InScN$_2$ in P3m1, No. 156 by PET-OMAD-S (machine-learned potential) -> shear modulus (Hill average) 46.80 GPa, Young's modulus (Hill average) 126.3 GPa, elastic constant C11 218.5 GPa, elastic constant C12 120.7 GPa, elastic constant C13 101.4 GPa, elastic constant C33 181.4 GPa
rock-salt LiCl by DFT (r2SCAN) -> theoretical smallest direct gap 7.490 eV [measured: band gap = 9.4 eV (rock salt, mostly low-temperature values)]
Nb2CN in Pmm2, -2% biaxial strain in the (100) plane by SevenNet-l3i5 (machine-learned potential) (remark: without LO-TO splitting) -> highest zone-center phonon 607 cm-1
Sc$_2$Zn$_2$CP$_2$ in P$\bar{6}$m2, No. 187 by DFT-PBE -> density of states at the Fermi level 0.199 states/eV per atom